{"formula": "Al(111) with 0.9×10¹⁴ cm⁻² H adsorbed on the terrace", "case": "etch step *AlH2 + *H → AlH3(g) (the Al is an adatom, and takes H from the terrace), 1.10 nm² surface cell", "xc": "r2SCAN+rVV10", "remark": "not checked against measurements", "ΔE_rxn including desorption of the products [eV]": 0.96, "energy change of the surface reaction up to the adsorbed products, without desorption [eV]": -0.54, "E_des(product) [eV]": 1.51}
{"formula": "single gas-phase pair of neutral Cl and Ag atoms", "case": "lowest electronic state found, relative to the separated-atom limit", "xc": "scalar-relativistic PBE0", "remark": "not checked against measurements", "interaction potential at an internuclear distance of 0.25 Å [eV]": 8482.9, "interaction potential at an internuclear distance of 0.3 Å [eV]": 5650.8, "interaction potential at an internuclear distance of 0.35 Å [eV]": 3898.4, "interaction potential at an internuclear distance of 0.4 Å [eV]": 2719.9, "interaction potential at an internuclear distance of 0.45 Å [eV]": 1954.9, "interaction potential at an internuclear distance of 0.5 Å [eV]": 1443.5}